{"formula": "SiC", "sg": "F-43m, #216", "case": "interstitial Al at the core of the pure-edge Lomer dislocation with C core atoms, Burgers vector 1/2⟨110⟩, line along ⟨110⟩, glide plane (001), core structure: 5/7 ring, one defect per 12.3 Å of line", "xc": "dielectric-dependent r2SCAN hybrid on r2SCAN geometries", "remark": "the same calculation in r2SCAN missed its lab check in Si; the crystal between the cell's cores is strongly sheared", "binding energy to the dislocation (positive if they attract, charge +3) [eV]": 2.07}
{"formula": "InP", "sg": "F-43m, #216", "case": "substitutional Se on the P site at the P-core 30° Shockley partial, Burgers vector 1/6⟨112⟩, line along ⟨110⟩, glide plane (111), core structure: glide set, with its core atoms paired along the line, one defect per 16.7 Å of line", "xc": "r2SCAN", "remark": "this method missed its lab check in Si; only the best place tried, as it's hardly bound or is repelled; includes the potential of a charged line, which depends on the cell", "binding energy to the dislocation (positive if they attract, charge +1) [eV]": -0.03}
{"formula": "Si", "sg": "Fd-3m", "case": "interstitial Ca at the perfect screw dislocation, Burgers vector 1/2⟨110⟩, line along ⟨110⟩, core structure: glide set, reconstructed with a double period, one defect per 15.4 Å of line", "xc": "HSE06 on r2SCAN geometries", "remark": "the same calculation in r2SCAN missed its lab check", "binding energy to the dislocation (positive if they attract, Fermi level 0.22 eV above the valence band) [eV]": 2.04, "binding energy to the dislocation (positive if they attract, Fermi level 0.95 eV above the valence band) [eV]": 2.47}
{"formula": "GaAs", "sg": "F-43m", "case": "Au on Ga's site at the Ga core of the 30° Shockley partial, Burgers vector 1/6⟨112⟩, line along ⟨110⟩, glide plane (111), core structure: glide set, with its core atoms paired along the line, one defect per 16.0 Å of line", "xc": "r2SCAN", "remark": "this method missed its lab check in Si", "binding energy to the dislocation (positive if they attract, Fermi level at mid-gap, charge 0 at the core and -1 in the bulk) [eV]": 1.06, "binding energy to the dislocation (positive if they attract, charge +1) [eV]": 1.54, "binding energy to the dislocation (positive if they attract, charge 0) [eV]": 1.27}